Calculated properties

- YPt in P63/mmc: HSE06 calculated VBM–CBM gap 0.00 eV
- Pt2CoAl3 in P4/mmm, +1.5% uniaxial strain along [110], other dimensions held: HSE06 lowest zone-centre optic mode frequency (negative when imaginary) 46.49 1/cm
- Ta5W in P-3m1: SCAN calculated VBM–CBM gap 0.00 eV
- CuAu-ordered GaAlN2 in P-4m2, +1.12% shear strain between [100] and [001]: HSE06 calculated VBM–CBM gap 4.17 eV
- CaCdZn2Te4 in P-4m2: PBEsol hole effective mass (harmonic mean over directions) 0.705 m0
- MnIr3 in P4/mmm, +0.75% biaxial strain in the (110) plane: PET-OMat-S (machine-learned potential) (remark: not the ground state) highest Gamma-point phonon wavenumber of the calculated cell 240.3 1/cm, energy difference ΔE with respect to the unstrained lattice 2.668 meV atom⁻¹, average in-plane stress (tensile positive) 4.087 GPa
- Zr6AgIn in Pm-3: PBEsol resistivity ρ at 300 K 41.2 micro-ohm cm
- Sr2ZnSe2F2 in P-4m2: evGW@r²SCAN calculated lowest direct band-gap energy E_dir 4.234 eV
- TaSi in Cmcm: WC electronic density of states near the Fermi level (within about 0.2 eV) 0.517 states/eV per atom
- ScMnAsO in P4/nmm, +0.5% biaxial strain in the (001) plane: PBEsol atomic volume 13.7 Å³/atom
- NaPtPO4 in I4/mcm: r²SCAN+D3(BJ)-ATM (remark: doubtful) electron effective mass 1.90 m0
- MgIn2HfO6 in R3, -1.5% uniaxial strain along [11-20]: SevenNet-l3i5 (machine-learned potential) lowest zone-centre optic mode frequency (negative when imaginary) 116.1 1/cm